Within LDA, a neutral Ni vacancy in NiCuAl4 (P-3m1) (24-atom cell, from the pure elements) (remark: doubtful: it includes the strain energy of another functional's geometry) is found to have a formation enthalpy of 1.72 eV.
Neutral V_Ta in Ta2NbMoCo12 intermetallic (C2) (32 atoms per supercell, pure elements as reference) was studied in MACE-MPA-0 (machine-learned potential), where its formation enthalpy equals 3.93 eV.
Neutral V_P in CaPt3P (calcium platinum phosphide) (Pm) (30 atoms per supercell, pure elements as reference) was studied in PET-MAD-S 1.6 (machine-learned potential), where its formation enthalpy equals 2.86 eV.
Neutral V_O (site 2 of 4) in HfGe3O8 (P2/m) (48 atoms per supercell, pure elements as reference) was studied in GGA-PBEsol, where its formation enthalpy equals 4.67 eV.
Neutral Zn_Al (site 1 of 3) in Ba2MgZn3Al4 intermetallic (P-4m2) (30 atoms per supercell, pure elements as reference) was studied in HSE (remark: doubtful: it includes the strain energy of another functional's geometry), where its formation enthalpy equals 0.24 eV.
A neutral Rh-on-Co antisite (next to 11 Co and 1 Rh) in RhCo8 (I4/mmm) (27-atom cell, Rh-rich) was studied in MACE-MPA-0 (machine-learned potential), where its formation enthalpy equals 0.28 eV.
Within vdW-DF2, neutral V_Te (site 1 of 2) in In5Te6 (indium telluride) (C2/m) (indium-rich, 33 atoms/cell) (remark: doubtful: it includes the strain energy of another functional's geometry) is found to have a formation enthalpy of 0.61 eV.
Within r2SCAN-L, neutral V_Ti (site 2 of 2) in Ta2Ti3C5 (tantalum titanium carbide) (R-3m) (40 atoms per supercell, pure elements as reference) (remark: doubtful: it includes the strain energy of another functional's geometry) is found to have a formation enthalpy of 7.16 eV.